According to DD-r2SCAN, a Se substitutional (Se_Si) in diamond cubic silicon (in its lowest form at each charge) has an isotropic principal value of the elastic dipole (positive if it expands the crystal) (charge +2, Fermi level at the valence band top) of 3.5 eV.

At the DFT (r2SCAN) level, Nb on Ni's site in B2 NiAl (Pm-3m) (remark: not checked against measurements) shows an isotropic principal value of the elastic dipole (positive if it expands the crystal) of 13.3 eV.

At the DFT (r2SCAN) level, Ge on the Al site (Ge_Al) in CsCl-type ruthenium aluminide (remark: not checked against measurements) shows an isotropic principal value of the elastic dipole (positive if it expands the crystal) of 0.1 eV.

At the DFT (r2SCAN) level, a vacancy (V_Mo) in bcc molybdenum (remark: the same calculation in PBEsol missed its lab check) shows an isotropic principal value of the elastic dipole (positive if it expands the crystal) of -10.1 eV.

According to DFT (r2SCAN), interstitial Ru in 3C-SiC (F-43m) (in the lowest form on its migration path) (remark: a rival form or path lies close; not checked against measurements) has an isotropic principal value of the elastic dipole (positive if it expands the crystal) (charge +2, Fermi level at the valence band top) of 18.9 eV.